Simulation summary

monoclinic Sn2ZnSr (0 1 0) (P21/m, #11), 6.8 Å film by r2SCAN+SOC -> E_vac − E_F 4.03 eV